Calculated properties

Calculations on a Zn atom (bonded to 4 O; 3.46 Å from the defect) at an O vacancy (charge 0; the missing O was bonded to 1 In and 2 Zn; nearest metals Zn at 1.4 Å, In at 1.7 Å, Zn at 1.8 Å, In at 3.2 Å and Zn at 3.5 Å) in a-InGaZnO4 obtained at a quenching rate of 270 K ps⁻¹ with r2SCAN (remark: not checked against measurements; a learned potential made the glass; the structure isn't a minimum in HSE06; with the core hole its sign may differ) yield an initial-state Zn 1s binding-energy shift (relative to its element's mean in the defect-free film) of -0.10 eV and an initial-state Zn 1s binding-energy shift (relative to the same atom without the defect) of -0.01 eV.